Cd2GeAs4 (Pnma)
functional: an independent-particle absorption spectrum (r2SCAN+rVV10, shifted to HSE06's gap)
calculated absorption onset relative to the band gap: 0.28 eV
birefringence (λ = 589 nm): 0.719
RI at 589 nm: 4.30

Ba3CdCo2O6 (Pnma)
functional: r2SCAN+U
net spin moment: 0.0 Bohr magnetons per atom